compound	space group	method	bulk modulus in the Reuss approximation at 300 K computed with a machine-learned force field [GPa]
MgWN2	R3m	a learned potential, Reuss's bound at 300 K, on a structure that the potential relaxed and DFT didn't	266.3